Calculated properties

* Nb₂W₅ (space group R3̄m, no. 166), (0001) surface, 19.3 Å thick film: DFT-PBEsol density of electronic states g(E) within roughly 0.2 eV on either side of the Fermi level 0.662 states/eV per atom